DFT results

Q: What does HSE06 with 10% exact exchange give for Sr2AuBi [Fm-3m] (share: 10)?
A: The HSE06 band gap with 10% exact exchange is 0.50 eV.